DFT results

Compound, System, Theory, "d(H_ads–Ru_surf), shortest [angstrom]", Precursor Ta height relative to the top of the undisturbed layer (highest heavy atom) [angstrom], Bader charge of the adsorbate [e]
pristine Ru(0001), "pentakis(dimethylamido)tantalum adsorbed on a full inhibitor layer of aniline (bound by aniline → C6H6N* + ½ H2; 1.9 per nm²), A = 1.57 nm² per cell", r²SCAN+rVV10, 2.96, 3.7, -0.02